Task: estimate the LAK ΔSCF on r²SCAN geometries result for an O atom (of a hydroxyl; neighbours Ga at 1.90 Å (which has 4 O), Zn at 2.00 Å (4 O); H at 0.974 Å; 0.97 Å from the defect) at interstitial H (charge -1; as a hydroxyl; nearest metals Ga at 2.4 Å, Zn at 2.7 Å, Ga at 2.8 Å, Zn at 2.8 Å and Zn at 3.0 Å) in amorphous mixed oxide of indium, gallium and zinc in the atomic proportions 3:1:1 (remark: a learned potential made the glass; it may ionize in a larger cell; metals trap two of the electrons, and in HSE06 such forms are almost never as stable as charge +1; includes a lasting rearrangement of the glass; without the cell's charged background, about 0.2 eV higher per unit of positive charge).
Answer: O 1s XPS binding energy shift vs. the mean over O atoms in the defect-free film 1.61 eV

Q: What does transition-state theory on r²SCAN+rVV10 give for the reaction Si-O + H2O → Si-OH + H-O of one molecule with one Si-O bond in organosilicate glass (SiCOH) with CH3/Si = 2/3 (Si27C18O45H54 model) (at one 1.62 Å bond picked as typical, with the attacked Si bonded to 3 O and 1 C, and the leaving O to 2 Si at an angle of 150° to the bond) (remark: not checked against measurements; the glass is a bond-switching model; may be several orders of magnitude too high; rough, as the saddle's unstable mode wasn't resolved; no tunnelling or back reaction)?
A: The base-10 logarithm of the unimolecular rate constant in s⁻¹ for reaction of the pre-reactive complex at 25 °C is -17.5 and the lg r at 25 °C (reaction frequency r per bond in s⁻¹, gas uptake equilibrated at 1 bar) is -20.2.

Task: estimate the ωB97M-V/SMD//B3LYP-D4 result for the breaking of the zinc–oxygen bond by aqueous HF2⁻ in the Zn(OH)(H2O)2–OSn(OH)3 cluster model of indium, gallium, zinc or tin oxide (for example IGZO or ITO) (3 further explicit waters, etchant at 1 mol/L, a path on which the metal first binds the new group) (remark: this method missed its lab check; includes the metal's uptake of water; the metal may hold too few waters; forms with a further bridge, which can be much lower, were left out).
Answer: G(product complex) − G(separated reactants) at 25 °C -95.8 kJ/mol

Task: estimate the ωB97X-D3(BJ) result for the transition state of the gas-phase reaction Mo(MeCp)(CO)(NO) + HOSiH2OSiH2OH → MoH(OSiH2OSiH2OH)(MeCp)(CO)(NO) (singlet path; second reactant: a molecular model of a pair of neighbouring silanols; surface modeled: silica).
Answer: abs(ν_imag) 1338 cm⁻¹, length of the additional C-H bond between the two reactants 1.72 angstrom, MBO of the extra C–H bond between the two reactants 0.21 and total Hirshfeld charge of the reactant 1 fragment 0.22 e

Q: What does r²SCAN give for the γ-line for a rigid shift of 1/2[1-11] on the (110) plane of RhAl (space group Pm-3m, cubic) (remark: not checked against measurements; the energy rises all the way to the end)?
A: The γus (normal relaxation only) is 1314 mJ/m² and the fraction of the full slip at which the generalized stacking fault energy peaks, relaxed only along the normal is 1.

Q: What does scalar-relativistic LDA give for a neutral Nb atom interacting with a neutral Lu atom in vacuum (lowest electronic state found, head-on collision, by centre-of-mass energy) (remark: not checked against measurements)?
A: The turning-point distance for a collision energy of 1000 eV is 0.695 angstrom and the turning-point distance for a collision energy of 3000 eV is 0.515 angstrom.

Q: What does CCSD(T)//ωB97X-D3(BJ) give for the gas-phase electron-impact dissociative ionization SiHF2I + e⁻ → I⁺ + SiHF2 + 2e⁻ (remark: not checked against measurements)?
A: The 0 K thermochemical threshold energy is 13.58 eV.

Task: estimate the scalar-relativistic r²SCAN result for a neutral Al atom interacting with a neutral Sc atom in vacuum (lowest electronic state found).
Answer: HOMO energy at 0.15 Å -4.04 eV, HOMO energy at 0.2 Å -3.62 eV, HOMO energy at 0.25 Å -3.53 eV, HOMO energy at 0.3 Å -2.88 eV, HOMO energy at 0.35 Å -2.78 eV and HOMO energy at 0.4 Å -6.19 eV

Q: What does transition-state theory on r²SCAN+rVV10 give for the reaction Bi (second layer) + Si (top layer) → Bi (top layer) + Si (second layer) (direct exchange between the top two layers; the two bonded atoms swap places directly, with no adatom or vacancy to help) on adsorbate-free Si(001)-(2×1) strained biaxially by −3.0% in the surface plane (2.22 nm² cell) (remark: not checked against measurements)?
A: The log10 of the rate constant in s⁻¹ from an intermediate at 400 °C is 9.2, the log10 of the rate constant in s⁻¹ from an intermediate at 600 °C is 10.0, the log10 of the rate constant in s⁻¹ from an intermediate at 800 °C is 10.6 and the log10 of the rate constant in s⁻¹ from an intermediate at 1000 °C is 11.0.

Q: What does HSE06 on r²SCAN geometries give for a Zn atom (bonded to 4 O and 1 H; to 4 O without the defect; 2.06 Å from the defect) at interstitial H (charge -1; as H on metal; nearest metals Zn at 1.7 Å, Zn at 1.9 Å, Zn at 2.1 Å, Ga at 2.7 Å and Zn at 2.7 Å) in amorphous InGaZnO4 of low density (5.53 g/cm³) (remark: such values missed their lab check; a learned potential made the glass; usually not the lowest form at this charge; the sign means little, as η is near 1)?
A: The ⁶⁷Zn NQCC (C_Q) is -16.8 MHz.

Task: estimate the r²SCAN+rVV10 result for a 4-atom In cluster on α-cristobalite SiO2(101) with 4.9 F per nm² (lowest form found, unreacted with the surface) (remark: this method missed its lab check; rests on an intact structure that is metastable against reacting with the surface).
Answer: reaction energy for cluster(N) → cluster(N−1) + isolated adatom, all adsorbed 1.75 eV

Q: What does ωB97M-V/C-PCM//B3LYP-D4 with no outer waters give for the aqueous equilibrium [Fe(H2O)6]³⁺ + C5H8NO2⁻ ⇌ [Fe(C5H9NO2)(OH)(H2O)4]²⁺ + H2O (ligand, in any protonation state: L-prolinate) (remark: the same calculation in ωB97M-V/SMD missed its lab check)?
A: The log stability constant (log₁₀ K) at 25 °C is 38.5.